Calculated properties

r2SCAN predicts that FeAl2O4 spinel has a maximum local moment m_max of 3.24 μ_B, a magnetization of 0.00 T and a lowest energy among non-FM spin configurations, referenced to FM of -25 meV per magnetic atom. HSE06 gives Sr2AgZn2P3 [No. 186] a calculated bandgap of 0.00 eV. r2SCAN gives Mn5S6 [No. 12] a maximum local moment m_max of 4.26 μ_B, a magnetization of 0.00 T and an absolute spin polarisation at the Fermi level of 0.0 %. r²SCAN+rVV10 gives LaFeBr [No. 164] (remark: the magnetic order is undecided) a net magnetization of 0.50 μB per atom. r²SCAN+U gives Na3FeF5 [C2/c] a theoretical density of 3.36 g/cm³ and an energy above the convex hull of competing phases of 115 meV per atom. r²SCAN+rVV10 predicts that CsYTe4 [P4/nbm] has a volume of 36.9 Å^3/atom. r²SCAN+U predicts that Sr2CoGaO5 [No. 9] has an E_form of -2.39 eV/atom. r2SCAN predicts that Nd2Os3Si3 [No. 129] (nonmagnetic calculation) has a G of 68.3 GPa and an elastic modulus of 170 GPa.